DFT results

## the reaction AlH(Me-amd)* → AlH* + Me-amd* on Ru(0001), Me-amd: N,N'-dimethylacetamidinate
harmonic transition-state theory on rev-vdW-DF2 results
remark: this method missed its lab check on barriers
log10 of the forward rate coefficient in s⁻¹ at 200 °C: 4.5
log10 of the forward rate coefficient in s⁻¹ at 300 °C: 5.5
log10 of the forward rate coefficient in s⁻¹ at 400 °C: 6.2
log10 kb (s⁻¹ per site, unit coverages) at 300 °C: 9.5

## reaction Mo(C6H6)2* → Mo(cyclo[CCHCHCHCHCH])(C6H6)* + H* on Mo(110) precovered with 11.4 H per nm², A = 1.75 nm²
harmonic transition-state theory on rev-vdW-DF2 results
remark: this method missed its lab check on clean surfaces' barriers; the barrier may be too high, as the path starts above the reactants' lowest state; may be too fast, as any rise to the separated fragments isn't counted
log10 of the forward rate coefficient in s⁻¹ at 200 °C: 5.5
log10 of the forward rate coefficient in s⁻¹ at 300 °C: 6.7
log10 of the forward rate coefficient in s⁻¹ at 400 °C: 7.6